Computed values

Compound	Symmetry	System	Functional	Remark	Result
SnTaBa₂O₆	Fm3̄m, cubic	1/1 superlattice	PBE	-	average DOS within approximately ±0.4 eV of the Fermi level 0.174 states/eV per atom
BiNa₂SbS₃Te	Cm, monoclinic	1/1 superlattice	MS2	doubtful: it includes the strain energy of another functional's geometry	enthalpy of formation -0.67 eV atom⁻¹
PbBr2	-	sheet, two layers, turned 180°, Br over Pb	optB88-vdW	-	bilayer E_bind per unit area 0.238 J m⁻²
BiSbSeTe₂	-	sheet, two monolayers in the same orientation, tellurium above selenium	PBE+D3(BJ)	doubtful	CBM depth below vacuum 4.41 eV
VSSe	-	sheet, bilayer, 180° twist, Se on top of V	LDA	-	average DOS within approximately ±0.2 eV of the Fermi level 0.837 states/eV per atom; maximum local spin moment 0.000 Bohr magnetons
In₂PBr	Pmn2₁, orthorhombic	-	PBEsol	-	lattice constant a 4.133 Å; cell length b 4.558 Å; lattice constant c 11.27 Å; ρ 5.329 g cm⁻³; mean nearest-neighbour (NN) spacing 2.626 Å; average distance from In to its 4 nearest neighbors 2.761 Å
AlIn₃PNSb₂	Pmm2, orthorhombic	1/1 superlattice	PBEsol	-	average DOS within approximately ±0.4 eV of the Fermi level 0.288 states/eV per atom
HfTiMo2CN3	P3m1	2 + 2 superlattice	PBE	-	ρ 9.192 g cm⁻³; mean nearest-neighbour (NN) spacing 2.195 Å; lattice constant a 2.946 Å; lattice constant c 22.70 Å; average distance from Ti to its 6 nearest neighbors 2.183 Å; average distance from Hf to its 6 nearest neighbors 2.281 Å
ordered In₀.₅Ga₀.₅S	-	sheet	PBE+D3(BJ)	doubtful	CBM depth below vacuum 4.21 eV
Al₂YSiGe	P3m1, trigonal	3/3 superlattice	PBE	doubtful: it includes the strain energy of another functional's geometry	enthalpy of formation -0.40 eV atom⁻¹
ordered InSe₀.₅S₀.₅	-	sheet, bilayer, 180° twist, Se on top of In	HSE06@PBE	-	calculated bandgap energy 1.84 eV
Sb₂Se₂Te	-	sheet, bilayer, parallel stacking, Se over Se	HSE06	doubtful	IP 4.71 eV
TiSe₂ (titanium diselenide)	-	sheet, two monolayers stacked with a 180° twist, selenium above deeper-lying selenium	LDA	-	average DOS within approximately ±0.2 eV of the Fermi level 0.324 states/eV per atom
ZrC (zirconium monocarbide)	P6₃/mmc, hexagonal	-	optB88-vdW	-	calculated bandgap energy 0.00 eV
Ni₂Co₄FeMn	P3m1, trigonal	2/2 superlattice	PBEsol	-	enthalpy of formation 0.02 eV atom⁻¹
NbHf₅	Cm, monoclinic	-	PBE	-	ρ 12.48 g cm⁻³; mean nearest-neighbour (NN) spacing 3.071 Å; lattice constant a 11.54 Å; cell length b 3.156 Å; lattice constant c 7.431 Å; ∠(a, c) of the conventional cell 104.3 degrees